compound & space group & system & functional & remark & result \\
\hline
otherwise clean GaAs(001)-c(4×4)β & - & reaction C(CH3)3* → H* + CH2C(CH3)2(g) (β-hydride elimination; the group's β H atom goes to a surface As atom that is two bonds from its site) at the two atoms of one dimer (As-C(CH3)3 and bare As), site: central dimer of a block, cell area: 1.28 nm² & rev-vdW-DF2//r2SCAN+rVV10 & not checked against measurements; a higher saddle may lie on the way; the saddle covers only part of the step & activation energy E$_a$ 1.35 eV \\
O vacancy with 2 N in place of 2 O beside it near the interface of orthorhombic HfO2(100) on amorphous SiO2 & - & d = 0.7 Å from interface 1, in the o-HfO$_2$ region & HSE & one site in one model & spin-only total magnetic moment of the supercell, charge state +1 1 Bohr magnetons; largest atomic Hirshfeld spin population, on N, charge state +1 0.75 Bohr magnetons \\
F-43m BP containing 6.7×10²⁰ cm⁻³ of Si_B defects (1.56% of B sites) & - & periodic charge-neutral doping, pristine r2SCAN lattice constants, SOC not included & LAK on r2SCAN geometries & not checked against measurements & penetration of the Fermi level into the conduction band of the impurity-free host with as many electrons in a uniform positive background 0.188 eV \\
one carbon atom introduced into the amorphous Ta$_{50}$C$_{25}$N$_{25}$ structure & - & in one cell, at the highest saddle of the easiest endless path, with nearby atoms N 1.92, Ta 2.10, Ta 2.16, Ta 2.18, Ta 2.33 Å away, without zero-point energy & r²SCAN & not checked against measurements; exchange with the host's own atoms wasn't searched, and may be easier; for H in metallic glasses such barriers are mostly above the measured ones; a learned potential made the glass & E$_a$,perm per atom (diamond reference) 3.17 eV \\
the gas-phase ligand exchange SiBr4 + SiH(CH3)3 → SiHBr3 + SiBr(CH3)3 & - & - & r2SCAN-D4//ωB97X-D3(BJ) & not checked against measurements & activation enthalpy ΔH‡ at 298 K for the singlet pathway from isolated reactants 152.1 kJ mol⁻¹ \\
hexagonal La$_2$O$_3$ & - & complex formed by Ge on the La site and a La vacancy, charge -2, atom: Ge with 4 O at 1.76 to 1.80 Å, part of the defect & r2SCAN ΔSCF & such values missed their lab check & Ge 2p BE shift referenced to the germanium-on-lanthanum defect with charge +1 -0.50 eV; initial-state term of ΔE$_B$(Ge 2p) (reference: Ge on the La site, defect charge +1) -0.51 eV; Ge 2p XPS shift due to final-state effects (referenced to germanium substituting for lanthanum in the +1 charge state) 0.01 eV \\
Al$_3$Zr & #139 & free-standing (110) slab, 1.27 nm thick,, D0₂₃, 9 layers, double-sided Al termination, 300 K, conduction along [1$\bar{1}$$\bar{1}$] & r²SCAN & not checked against measurements & Sharvin conductance per unit width with E$_F$ shifted by -0.2 eV 4.88 G₀/nm; Sharvin conductance per unit width with E$_F$ shifted by -0.1 eV 5.06 G₀/nm; Sharvin conductance per unit width with E$_F$ shifted by +0.1 eV 4.90 G₀/nm; Sharvin conductance per unit width with E$_F$ shifted by +0.2 eV 5.34 G₀/nm \\
gas-phase electron-impact dissociative ionization e + ZrF$_4$(NH$_3$) → ZrF$_4$⁺ + NH$_3$ + 2e & - & - & CCSD(T)//ωB97X-D3(BJ) & not checked against measurements & E$_{th}$ (thermochemical, 0 K) 15.10 eV \\
C-type Sc$_2$O$_3$ & - & complex formed by Zr on the Sc site and the H interstitial, charge 0, on the Sc site with 6 O at 2.08 to 2.16 Å, atom: Zr with 1 H at 2.03 Å and 6 O at 2.07 to 2.22 Å, part of the defect & HSE06 ΔSCF on r2SCAN geometries & such values missed their lab check, which had only other elements & Zr 3d BE shift referenced to the zirconium-on-scandium defect with charge +1 -0.48 eV \\
monoclinic HfO$_2$ & #14 & complex formed by Lu on the Hf site and Si on the Hf site, charge 0, spin 1/2, about C1 symmetry, nucleus: O with 1 Si at 1.74 Å, 1 Hf at 2.24 Å and 1 Lu at 2.85 Å, 2.12 Å from the atom with the most spin & HSE & a lower, rearranged state exists & N$_p$↑ − N$_p$↓ in the atom's PAW sphere 0.409 electrons \\
AlHI adsorbate on Ni$_2$Al$_3$(10$\bar{1}$1), Al-terminated & - & - & RPBE//rev-vdW-DF2 & the same calculation in rev-vdW-DF2 missed its lab check & reaction energy for formation from Al(s) and HI(g) -1.83 eV \\
a single Pt adatom on monolayer MoS2 under 1.5% of biaxial tension & - & - & r2SCAN+rVV10 & this method missed its lab check on metal adatoms & E$_{ads}$ (vs. isolated atom, negative = bound) -3.218 eV \\
Ru & P63/mmc & Mn-C pair (Mn on Ru's site and interstitial C), 96-site supercell & RPBE on rescaled r2SCAN geometries & not checked against measurements; the functionals find different magnetic states; only an order of magnitude, with no vibrational entropy & log₁₀ K$_{eq}$ for the pairing reaction X + Y ⇌ XY at 100 °C (dilute limit, concentrations normalized per host atom) 5.0; log₁₀ K$_{eq}$ for the pairing reaction X + Y ⇌ XY at 400 °C (dilute limit, concentrations normalized per host atom) 3.1 \\
N out-diffusion at the Ti(0001) surface & - & 1.9 × 10¹⁴ N atoms/cm², migration from the most favorable site 2.15–4.3 Å deep to the most favorable one no deeper than 2.15 Å & rev-vdW-DF2 + harmonic transition-state theory & this method missed its lab check; magnetic, but relaxed without spin & lg(k/s⁻¹) at 200 °C -9.2; lg(k/s⁻¹) at 300 °C -5.3; lg(k/s⁻¹) at 400 °C -2.6 \\
amorphous In-Ga mixed oxide with a molar In-to-Ga ratio of 1:5 & - & O atom (bonded to 3 Ga; 2.61 Å from the defect) at interstitial H (charge +1; as a hydroxyl; nearest metals Ga at 2.3 Å, In at 2.6 Å, Ga at 2.7 Å, In at 2.9 Å and In at 2.9 Å) & r²SCAN & such values missed their lab check; a learned potential made the glass & C_Q(¹⁷O) 6.71 MHz; quadrupole asymmetry parameter η 0.23 \\
polar Pca2₁ HfO$_2$ containing Mg on 6.25% of cation sites together with compensating O-site vacancies on 3.12% of O sites & - & Hf$_{30}$Mg$_2$O$_{62}$ SQS (one configuration), (111) film strained biaxially by +2%, collective polarization reversal with role reversal of polar and spacer layers & r2SCAN+rVV10 & not checked against measurements; another path to the same state is lower & energy barrier to polarisation reversal, ΔE$_b$ 82.7 meV per formula unit \\